Calculated properties

DFT-HSE06 gives tetragonal In2LiSbS2 (space group No. 119) (remark: doubtful: it includes the strain energy of another functional's geometry) a ΔHf of -0.69 eV per atom. PET-MAD-S 1.6 (machine-learned potential) predicts that hexagonal Ta2P3 (space group No. 187) has a ΔHf of -0.77 eV per atom. DFT-PBEsol predicts that tetragonal PbCdSb2 (space group No. 122) has a ΔHf of 0.12 eV per atom. DFT-HSE06 predicts that tetragonal CuNaC2 (space group No. 123) has a ΔHf of 0.29 eV per atom. DFT-PBEsol predicts that tetragonal Pt4ZrHfMg2 (space group No. 123) has a ΔHf of -0.96 eV per atom. mBEEF predicts that Li2TiTeO6 (space group Fm-3m) has a ΔHf of -2.06 eV per atom. PET-MAD-S 1.6 (machine-learned potential) gives trigonal Hf4Si2CN (space group No. 164) a ΔHf of -1.03 eV per atom. r2SCAN+D3(BJ) gives monoclinic Pt2BrCl5I2 (space group No. 8) (remark: doubtful) a ΔHf of -0.60 eV per atom. DFT-r2SCAN gives hexagonal Ag2Pt3Ba (space group No. 191) a ΔHf of -0.47 eV per atom. DFT-HSE06 gives tetragonal RhZr2Hf (space group No. 123) a ΔHf of -0.46 eV per atom. SevenNet-l3i5 (machine-learned potential) predicts that rhombohedral CoYH6 (space group No. 166) has a ΔHf of -0.29 eV per atom. MACE-MPA-0 (machine-learned potential) gives orthorhombic Sn2ZnMgO6 (space group No. 44) a ΔHf of -1.75 eV per atom. PET-OMAD-S (machine-learned potential) predicts that rhombohedral PbTlTeBr (space group No. 160) has a ΔHf of -0.59 eV per atom. MACE-MPA-0 (machine-learned potential) predicts that tetragonal GaLu2 (space group No. 139) has a ΔHf of -0.41 eV per atom. DFT-HSE06 predicts that BaMgPtGe2 (space group I-4m2) has a ΔHf of -0.65 eV per atom. SevenNet-0 (machine-learned potential) gives orthorhombic Rb3CsTeSe (space group No. 24) a ΔHf of -1.05 eV per atom. DFT-PBEsol gives RbAgF5 (space group C2/m) a ΔHf of -1.54 eV per atom. BEEF-vdW predicts that rhombohedral Sn4Co2Pd (space group No. 166) has a ΔHf of -0.11 eV per atom. r2SCAN+rVV10 predicts that monoclinic InCu2 (space group No. 15) has a ΔHf of 0.04 eV per atom. Measurements on InCu2 (η, P63/mmc) find a formation enthalpy of -24 kJ/mol. r2SCAN+rVV10 gives tetragonal ZnAuAl2Ba (space group No. 107) a ΔHf of -0.47 eV per atom. BLYP gives TiAuGa2 (space group P4/mmm) a ΔHf of -0.29 eV per atom. DFT-PBEsol predicts that trigonal HfTlLiF6 (space group No. 149) has a ΔHf of -3.15 eV per atom. DFT-PBEsol gives AlGeSi6 (space group R3) a ΔHf of 0.16 eV per atom. PET-OMat-S (machine-learned potential) gives Al3PAsSb (space group Cm) a ΔHf of -0.39 eV per atom.